rhombohedral Pr5Fe2B6 (praseodymium iron boride) (space group R-3m), spin-restricted; PBE; volume: 16.7 Å³ per atom